Computed values

PbZrO3 [P4mm]
functional: DFT (PBE)
remark: doubtful: it includes the strain energy of another functional's geometry
energy relative to the I4/m structure: -22.14 meV/atom